DFT results

4H-SiC, magnesium interstitial defect (Mg_i) by DD-RSH-CAM + a hydrogenic model with r2SCAN's band mass (remark: a lower state may be missing; this method missed its lab check) => charge-state transition level (2+/1+) referenced to the VBM 3.15 eV, charge-state transition level (2+/1+) under the CBM 0.19 eV, charge-state transition level (1+/0) referenced to the VBM 3.29 eV, charge-state transition level (1+/0) under the CBM 0.05 eV
monoclinic HfO2 in P21/c, interstitial Ir, net spin 0 μB at charge +3 and 1 μB at charge +2 by DD-r2SCAN => charge-state transition level (3+/2+) referenced to the VBM 2.22 eV, charge-state transition level (3+/2+) under the CBM 4.36 eV